ordered LiTa<sub>0.5</sub>Nb<sub>0.5</sub>O<sub>3</sub> in C2, +2% strain along [010], no Poisson relaxation
functional: PBE0@PBE
calculated band gap: 6.5 eV

ordered MoS<sub>1.5</sub>Se<sub>0.5</sub>, two-dimensional crystal
functional: PBE0@PBE
calculated band gap: 2.9 eV